Calculations on the (10-10) surface plane of K4 Sb2 Zn1 (R-3m) (8.6 Å thin film) with PBEsol yield an ionisation energy of 2.39 eV. Calculations on Ni incorporated on the Co sublattice in Co1 Ga1 Mo1 (F-43m) (substitution level 1/8) with HSE06 (remark: doubtful: it includes the strain energy of another functional's geometry) yield an energy of substitution of 0.26 eV. With HSE06, we obtain for the (10-10) surface of YAu4Zn3 (R-3m) (5.1 Å film) a theoretical electronic band gap of 0.00 eV. With HSE06+D3, we obtain for a sheet of ordered HfS1.5Se0.5 (Pm) (2L) an average nearest-neighbor distance of 2.554 angstrom, a vertical distance between the top and bottom atoms of 9.226 angstrom and an average spacing between adjacent layers of 6.194 angstrom. With PBEsol, we obtain for Pd4 Ru1 Ti3 (P4/mmm) a formation energy of -0.65 eV per atom. With PBEsol, we obtain for the (100) surface of TiIn (Pmma) (9.7 Å film) a DOS near E_F (about ±0.2 eV) of 1.514 states/eV per atom. Calculations on the (100) surface plane of Ge2 La1 Pd1 Si1 (I4mm) (8.9 Å thin film) with HSE12s yield a theoretical electronic band gap of 0.00 eV. Calculations on Zr incorporated on the Fe sublattice (4-fold site) in Fe3 O4 (Fd-3m) (4.17% Zr doping) with PBEsol (remark: doubtful: the cells may be in different spin or electronic states, so their differences needn't come from the stated change) yield a DOS near E_F (about ±0.4 eV) of 0.877 states/eV per atom, a degree of spin polarisation around E_F of -38.01 %, a net μ_spin per cell of 95.07 μB and a highest spin magnetic moment among all atomic sites of 3.717 μB.